First-principles data

DFT-r2SCAN predicts that Zr-substituted R3m InGaZnO4 (Ga-site fraction 6.25%, dopant density 7.7×10²⁰ cm⁻³) (crystal with Ga and Zn in separate layers, periodic array of neutral dopants, at the undoped r2SCAN lattice, no spin-orbit coupling) (remark: not checked against measurements) has an average energy of the resonant Zr d level in the conduction band (VBM = 0) of 4.86 eV, a lower edge of the Zr d level in the conduction band relative to the VBM of 4.57 eV, an energy above the valence band edge of the top of the Zr d level in the conduction band of 5.09 eV, a fractional occupation of the Zr d level in the conduction band of 0.0 % and a projection of the conduction-band Zr d level onto the Zr atom of 57 %.